formula	space group	method	lattice constant a [Å]	lattice constant b [Å]	lattice constant c [Å]
Cu2ZnGeSTe3	Cm, No. 8	r2SCAN	8.230	8.304	7.086